We ran harmonic transition-state theory on rev-vdW-DF2 on the dissociation of adsorbed MoOCl4 into adsorbed MoOCl3 and Cl on CH3-precovered Mo(110) (7.1 CH3 per nm²) (1.12 nm² surface supercell) (remark: this method missed its lab check on clean surfaces' barriers; the barrier may be too high, as the path starts above the reactants' lowest state; the layer rearranges into a higher form than its reference, and a lower one may exist; may be too fast, as any rise to the separated fragments isn't counted) and found that its log10 of the reactive sticking coefficient at 300 °C, neglecting site blocking by the layer is 0.0.

We ran harmonic transition-state theory on r2SCAN+rVV10//rev-vdW-DF2 on the reaction Ru(acac)3* → Ru(CH3C(O)CHC(CH2)O)(acac)2* + H* on Ru(0001) precovered with 3.8 NH per nm² (1.59 nm² cell, acac: acetylacetonate) (remark: the same calculation in rev-vdW-DF2 missed its lab check on clean surfaces' barriers; any barrier to entering the layer is left out; may be too fast, as any rise to the separated fragments isn't counted) and found that its log10 of the reactive sticking coefficient at 300 °C, neglecting site blocking by the layer is 0.0.

When the reaction BH3* → BH2* + H* on Rh(111) precovered with 4.0 Cl per nm² (1.01 nm² cell) is calculated with harmonic transition-state theory on r2SCAN+rVV10//rev-vdW-DF2 (remark: the same calculation in rev-vdW-DF2 missed its lab check on clean surfaces' barriers; any barrier to entering the layer is left out; the slab's lower magnetic state isn't used), the log10 of the reactive sticking coefficient at 300 °C, neglecting site blocking by the layer is 0.0.